Compound, Symmetry, Theory, Result
1M-K3Co(CN)6, -, DFT (r2SCAN), field gradient Vzz (Co) -0.66 ×10²¹ V/m²; field gradient's asymmetry (Co) 0.70; quadrupole coupling size (Co) 6.69 MHz; highest NQR line (Co) 1.36 MHz
ScInSn2, "P4/mmm, #123", DFT (r2SCAN), field gradient Vzz (Sc) 0.32 ×10²¹ V/m²; field gradient's asymmetry (Sc) 0.00; quadrupole coupling size (Sc) 1.71 MHz; highest NQR line (Sc) 0.367 MHz; field gradient Vzz (In) -14.1 ×10²¹ V/m²; field gradient's asymmetry (In) 0.00
NaLa2NpO6, "P21/c, #14", r2SCAN+U, field gradient Vzz (Na) 1.85 ×10²¹ V/m²; field gradient's asymmetry (Na) 0.16; quadrupole coupling size (Na) 4.65 MHz; highest NQR line (Na) 2.34 MHz; field gradient Vzz (La) 18.8 ×10²¹ V/m²; field gradient's asymmetry (La) 0.47
HoNbO4, C2/c, DFT (r2SCAN), field gradient Vzz (Nb) -9.85 ×10²¹ V/m²; field gradient's asymmetry (Nb) 0.53; quadrupole coupling size (Nb) 76.2 MHz; highest NQR line (Nb) 12.4 MHz
La2Ni2Zn, Cmmm, DFT (r2SCAN), field gradient Vzz (La) 7.78 ×10²¹ V/m²; field gradient's asymmetry (La) 0.70; quadrupole coupling size (La) 38.8 MHz; highest NQR line (La) 7.88 MHz; field gradient Vzz (Ni) 5.93 ×10²¹ V/m²; field gradient's asymmetry (Ni) 0.49
Ba2CeThS6, "P21/c, #14", r2SCAN+rVV10, field gradient Vzz (Ba) -4.97 ×10²¹ V/m²; field gradient's asymmetry (Ba) 0.15; quadrupole coupling size (Ba) 28.4 MHz; highest NQR line (Ba) 14.2 MHz; field gradient Vzz (Ce) 1.80 ×10²¹ V/m²; field gradient's asymmetry (Ce) 0.91
NiB4, "Cm, #8", DFT (r2SCAN), field gradient Vzz (Ni) 5.50 ×10²¹ V/m²; field gradient's asymmetry (Ni) 0.72; quadrupole coupling size (Ni) 21.5 MHz; highest NQR line (Ni) 11.7 MHz
LaRh4As3, "P4/mmm, #123", DFT (r2SCAN), field gradient Vzz (La) -3.01 ×10²¹ V/m²; field gradient's asymmetry (La) 0.00; quadrupole coupling size (La) 15.0 MHz; highest NQR line (La) 3.22 MHz; field gradient Vzz (Rh) -0.51 ×10²¹ V/m²; field gradient's asymmetry (Rh) 0.92
CsTl2TeSe, "P21/m, #11", r2SCAN+rVV10, field gradient Vzz (Cs) 2.68 ×10²¹ V/m²; field gradient's asymmetry (Cs) 0.54; quadrupole coupling size (Cs) 0.222 MHz; highest NQR line (Cs) 0.046 MHz; field gradient Vzz (Te) 39.1 ×10²¹ V/m²; field gradient's asymmetry (Te) 0.57
NaIn3I8, C2/m, r2SCAN+rVV10, field gradient Vzz (Na) -0.27 ×10²¹ V/m²; field gradient's asymmetry (Na) 0.45; quadrupole coupling size (Na) 0.678 MHz; highest NQR line (Na) 0.350 MHz
Ba2Zn4Ge3Bi, "P-4m2, #115", DFT (r2SCAN), field gradient Vzz (Ba) 3.78 ×10²¹ V/m²; field gradient's asymmetry (Ba) 0.40; quadrupole coupling size (Ba) 21.6 MHz; highest NQR line (Ba) 11.1 MHz; field gradient Vzz (Bi) -58.0 ×10²¹ V/m²; field gradient's asymmetry (Bi) 0.00
W7Co6, "R-3m, #166", DFT (r2SCAN), field gradient Vzz (Co) 1.65 ×10²¹ V/m²; field gradient's asymmetry (Co) 0.08; quadrupole coupling size (Co) 16.7 MHz; highest NQR line (Co) 3.58 MHz